Simulation summary

Formula, System, Method, Remark, Activation barrier relative to the adsorbed reactant [eV]
reaction Ru(C2H5)Cp(CO)2* → Ru(cyclo[CCHCHCHCH])(C2H5)(CO)2* + H* on Ru(0001) precovered with 7.5 NH per nm², periodic surface cell of 1.59 square nanometres, RPBE//rev-vdW-DF2, "the layer has a lower arrangement that the search missed; the reactant is unbound in this method, so this means little", 0.96